First-principles data

A Ga atom (neighbours O at 1.86, 1.90 and 1.91 Å; H at 1.59 Å; nearest metal Zn at 2.90 Å; 1.59 Å from the defect) at an O vacancy holding two H (charge +2; as one H on metal and a hydroxyl; the missing O was bonded to 1 Ga and 3 Zn; nearest metals Ga at 1.8 Å, Zn at 2.1 Å, Zn at 2.3 Å, Zn at 2.8 Å and Zn at 3.3 Å) in amorphous 1:3:6 indium-gallium-zinc oxide was studied in LAK ΔSCF on r²SCAN geometries (remark: not checked against measurements; a learned potential made the glass; the structure isn't a minimum in HSE06; without the cell's charged background, about 0.2 eV higher per unit of positive charge), where its Ga 2p core-level shift (CLS) from the mean Ga binding energy in the pristine film equals 0.43 eV.
Within LAK ΔSCF on r²SCAN geometries, a Ga atom (neighbours O at 1.86, 1.89, 1.95 and 2.11 Å; H at 1.70 Å; nearest metal Zn at 2.87 Å; 1.7 Å from the defect) at an O vacancy holding one H (charge -1; as H on metal; the missing O was bonded to 3 Ga and 1 Zn; nearest metals Ga at 2.0 Å, Ga at 2.2 Å, Ga at 2.4 Å, Zn at 2.4 Å and Ga at 3.0 Å) in amorphous 1:3:2 indium-gallium-zinc oxide (remark: not checked against measurements; a learned potential made the glass; it may ionize in a larger cell; metals trap two of the electrons, and in HSE06 such forms are almost never as stable as charge +1; includes a lasting rearrangement of the glass; without the cell's charged background, about 0.2 eV higher per unit of positive charge) is found to have a Ga 2p core-level shift (CLS) from the mean Ga binding energy in the pristine film of -0.06 eV.
Si on Ga's site next to a vacancy of As in zinc-blende GaAs [F-43m] (charge 0, atom: Ga with 3 As at 2.51 to 2.66 Å and 1 Ga at 2.77 Å, 2.0 Å from the defect) was studied in r²SCAN ΔSCF (remark: such values missed their lab check, which had only other elements; one k-point can split like atoms by about 0.3 eV), where its change in gallium 2p binding energy from its perfect-crystal value equals -0.25 eV, its initial-state component of the gallium 2p XPS chemical shift, referenced to the defect-free host equals -0.12 eV and its final-state contribution to the Ga 2p core-level shift relative to the perfect crystal equals -0.13 eV.
Within LAK ΔSCF on r²SCAN geometries, a Ga atom (with a share of the trapped electrons; neighbours O at 1.86, 1.90 and 1.98 Å; nearest metal Ga at 2.36 Å; 3.91 Å from the defect) at an O vacancy holding one H (charge -1; as H on metal; the missing O was bonded to 3 Ga; nearest metals Ga at 1.6 Å, Ga at 1.9 Å, Ga at 2.4 Å, Ga at 3.2 Å and Ga at 3.5 Å) in non-crystalline Ga<sub>2</sub>O<sub>3</sub> (remark: not checked against measurements; a learned potential made the glass; metals trap two of the electrons, and in HSE06 such forms are almost never as stable as charge +1; without the cell's charged background, about 0.2 eV higher per unit of positive charge) is found to have a Ga 2p core-level shift (CLS) from the mean Ga binding energy in the pristine film of -0.32 eV.
Within r²SCAN ΔSCF, the Pt<sub>i</sub> defect in gallium mononitride (GaN) (charge 0, atom: Ga with 2 N at 1.84 to 1.86 Å and 1 Pt at 2.20 Å, 2.2 Å from the defect) (remark: such values missed their lab check, which had only other elements) is found to have a change in gallium 2p binding energy from its perfect-crystal value of 0.53 eV, an initial-state component of the gallium 2p XPS chemical shift, referenced to the defect-free host of 0.91 eV and a final-state contribution to the Ga 2p core-level shift relative to the perfect crystal of -0.38 eV.
A Ga atom (bonded to 1 H at 1.74 Å and 3 O at 1.79 to 1.82 Å; bonded to the added H; 0.6 Å into the β-Ga2O3 from the interface) at an O vacancy with added H (charge +1; 1.0 Å into the β-Ga2O3 from the interface) in a stack of amorphous Al2O3 on β-Ga2O3(-201) was studied in PBEsol ΔSCF on HSE06 geometries (remark: atoms' shifts narrowly missed their lab check; one small model of the interface; the glass has partly ordered), where its core-level Ga 2p binding-energy shift (relative to the mean line inside the β-Ga2O3 without the defect) equals 0.56 eV, its initial-state part of the Ga 2p shift (relative to the mean line inside the β-Ga2O3 without the defect) equals 0.94 eV and its final-state (screening) part of the Ga 2p shift (relative to the mean line inside the β-Ga2O3 without the defect) equals -0.38 eV.
A Ga atom (neighbours O at 1.93, 1.95, 1.98 and 2.02 Å; H at 1.56 Å; nearest metal Ga at 3.01 Å; 1.56 Å from the defect) at interstitial H (charge -1; as H on metal; nearest metals Ga at 1.6 Å, Zn at 2.5 Å, Ga at 2.7 Å, In at 2.9 Å and In at 3.3 Å) in amorphous In-Ga-Zn oxide (In:Ga:Zn = 1:4:1) was studied in LAK ΔSCF on r²SCAN geometries (remark: not checked against measurements; a learned potential made the glass; usually not the lowest form at this charge; without the cell's charged background, about 0.2 eV higher per unit of positive charge), where its Ga 2p core-level shift (CLS) from the mean Ga binding energy in the pristine film equals -0.30 eV.
A Ga atom (neighbours O at 1.83, 1.83, 1.85 and 1.92 Å; nearest metal Zn at 3.02 Å) in reduced-density amorphous InGaZnO<sub>4</sub> (ρ = 5.24 g cm⁻³) (defect-free quenched configuration #6) was studied in HSE06 ΔSCF on r²SCAN geometries (remark: not checked against measurements; a learned potential made the glass), where its Ga 2p core-level shift (CLS) from the mean Ga binding energy in the pristine film equals -0.15 eV.
A random atom in amorphous 4:1:1 indium-gallium-zinc oxide (defect-free) was studied in LAK ΔSCF on r²SCAN geometries (remark: not checked against measurements; a learned potential made the glass), where its mean Ga 2p core-level binding-energy shift over 8 sites (relative to the Ga mean in the defect-free film) equals -0.02 eV, its lowest Ga 2p core-level shift among 8 sites, relative to the mean Ga 2p binding energy of the defect-free film equals -0.21 eV, its Ga 2p BE shift vs. the defect-free film's Ga mean (highest of 8 sites) equals 0.36 eV, its intersite spread in the chemical shift of the Ga 2p photoelectron binding energy (1σ, 8 sites) equals 0.19 eV, its mean Ga 2p core-level binding-energy shift over the 4 sites bonded to 4 O (relative to the Ga mean in the defect-free film) equals 0.06 eV and its mean Ga 2p core-level binding-energy shift over the 3 sites bonded to 5 O (relative to the Ga mean in the defect-free film) equals -0.11 eV.
Within PBEsol ΔSCF on HSE06 geometries, a Ga atom (bonded to 3 O at 1.82 to 1.87 Å and 1 N at 1.97 Å; bonded to the added N; 6.7 Å into the amorphous InGa3Zn2O8 from the interface) at an O vacancy with added N (charge +1; 6.7 Å into the amorphous InGa3Zn2O8 from the interface) in a stack of amorphous HfO2 on amorphous InGa3Zn2O8 (remark: atoms' shifts narrowly missed their lab check; one small model of the interface; includes a wider rearrangement of the stack) is found to have a Ga 2p binding energy shift relative to the average inside the defect-free amorphous InGa<sub>3</sub>Zn<sub>2</sub>O<sub>8</sub> of 0.12 eV, an initial-state term of the Ga 2p XPS chemical shift, measured from the mean peak position within the amorphous InGa<sub>3</sub>Zn<sub>2</sub>O<sub>8</sub> layer of the model without the defect of 0.34 eV and a final-state shift ΔE<sub>FS</sub>(Ga 2p) vs. the mean line inside a-InGa<sub>3</sub>Zn<sub>2</sub>O<sub>8</sub> without the defect of -0.22 eV.
A Ga atom (with a share of the trapped electrons; neighbours O at 1.88, 1.89 and 1.92 Å; nearest metal Ga at 2.59 Å; 1.58 Å from the defect) at an O vacancy (charge 0; the missing O was bonded to 2 Ga and 2 Zn; nearest metals Ga at 1.4 Å, Ga at 1.6 Å, Zn at 2.1 Å, Zn at 2.6 Å and Ga at 3.4 Å) in amorphous Ga-Zn oxide (Ga:Zn = 2:1) was studied in HSE06 ΔSCF on r²SCAN geometries (remark: not checked against measurements; a learned potential made the glass), where its Ga 2p core-level shift (CLS) from the mean Ga binding energy in the pristine film equals -0.47 eV.
Within HSE06 ΔSCF, a Ga atom (bonded to 3 O at 1.85 to 1.98 Å and 1 Zn at 2.48 Å; 5.2 Å from the defect's centre; 1.1 Å into the amorphous In3GaZn2O8 from the interface) at an O vacancy with added H (charge +1; 0.4 Å into the amorphous HfO2 from the interface) in a stack of amorphous In<sub>3</sub>GaZn<sub>2</sub>O<sub>8</sub> capped with amorphous HfO<sub>2</sub> (remark: atoms' shifts narrowly missed their lab check; one small model of the interface; atoms move off their sites; the passivant doesn't stay bonded at the defect) is found to have a Ga 2p binding energy shift relative to the average inside the defect-free amorphous In<sub>3</sub>GaZn<sub>2</sub>O<sub>8</sub> of -0.18 eV.